Simulation summary

Crystal; Case; Theory; Remark; Solution energy relative to a free Ru atom [eV]
an extra Ru atom in amorphous La2Hf2O7; charge +4, Fermi level at mid-gap, mean over cells' lowest sites; HSE06 on r2SCAN geometries; "not checked against measurements; a learned potential made the glass"; -2.04